DFT results

When orthorhombic cobalt manganese molybdenum nitride CoMn3MoN5 (Cmc2_1) is calculated with r²SCAN, the modulus of rigidity is 87 GPa and the Young's modulus is 230 GPa.
When monoclinic Bi8Ni6Co2Zr2Y8CsTe4 (Pm) is calculated with r2SCAN+rVV10, the modulus of rigidity is 26 GPa and the Young's modulus is 66 GPa.
We ran r²SCAN on hexagonal beryllium titanium nitride Be5TiN4 (P6_3/mmc) and found that its modulus of rigidity is 204 GPa and its Young's modulus is 472 GPa.
We ran r²SCAN on monoclinic sodium ruthenium iridium germanide Na4RuIr3Ge4 (Pm) and found that its modulus of rigidity is 39 GPa and its Young's modulus is 105 GPa.
When orthorhombic Ni11Zr36N12I (Pmm2) is calculated with r²SCAN, the modulus of rigidity is 81 GPa and the Young's modulus is 209 GPa.
We ran r²SCAN on orthorhombic hafnium gallium nitride Hf3GaN (Cmcm) and found that its modulus of rigidity is 105 GPa and its Young's modulus is 261 GPa.
When monoclinic titanium molybdenum carbide TiMo3C4 (Pm) is calculated with r²SCAN, the modulus of rigidity is 197 GPa and the Young's modulus is 493 GPa.
When tetragonal bismuth iron bromide BiFeBr4 (P4/nnc) is calculated with r²SCAN, the modulus of rigidity is 4 GPa and the Young's modulus is 10 GPa.
We ran r²SCAN on W2Be3Si (P4332) and found that its modulus of rigidity is 157 GPa and its Young's modulus is 385 GPa.
When tetragonal ScBaO2F (P4/mmm) is calculated with r²SCAN, the modulus of rigidity is 80 GPa and the Young's modulus is 199 GPa.
When CsY4Bi3Te2 (R-3m) is calculated with r2SCAN+rVV10, the modulus of rigidity is 27 GPa and the Young's modulus is 67 GPa.
When monoclinic aluminum titanium nitride AlTi9N12 (C2/m) is calculated with r²SCAN, the modulus of rigidity is 177 GPa and the Young's modulus is 428 GPa.
We ran r²SCAN on trigonal magnesium tungsten nitride MgWN2 (P3_1) and found that its modulus of rigidity is 170 GPa and its Young's modulus is 412 GPa.
When monoclinic InTeI (P2_1/c) is calculated with r2SCAN+rVV10, the modulus of rigidity is 7 GPa and the Young's modulus is 18 GPa.
We ran r²SCAN on orthorhombic intermetallic W2NiPt3 (Pmm2) and found that its modulus of rigidity is 134 GPa and its Young's modulus is 350 GPa.
When orthorhombic Ba4Sb2O (Pcca) is calculated with r²SCAN, the modulus of rigidity is 14 GPa and the Young's modulus is 36 GPa.
We ran r²SCAN on monoclinic Al8Ga8MnMg7O32 (C2) and found that its modulus of rigidity is 114 GPa and its Young's modulus is 288 GPa.
We ran r²SCAN on triclinic Al17Lu4Gd8Si3O45N3 (P1) and found that its modulus of rigidity is 111 GPa and its Young's modulus is 279 GPa.
We ran r²SCAN on rhombohedral zirconium carbide Zr3C (R-3m) and found that its modulus of rigidity is 46 GPa and its Young's modulus is 122 GPa.
We ran r2SCAN+rVV10 on monoclinic intermetallic Ni2GaSn (P2_1) and found that its modulus of rigidity is 29 GPa and its Young's modulus is 82 GPa.
We ran r²SCAN on monoclinic tin niobium oxide Sn2Nb2O7 (C2/c) and found that its modulus of rigidity is 27 GPa and its Young's modulus is 65 GPa.
We ran r2SCAN+rVV10 on rhombohedral ordered Mg0.5Zn0.5O (R-3m) and found that its modulus of rigidity is 96 GPa and its Young's modulus is 244 GPa.
When ZrMnZn4 (F-43m) is calculated with r²SCAN, the modulus of rigidity is 62 GPa and the Young's modulus is 153 GPa.
We ran r2SCAN+rVV10 on monoclinic calcium silver tin oxide CaAg2SnO4 (C2/c) and found that its modulus of rigidity is 30 GPa and its Young's modulus is 84 GPa.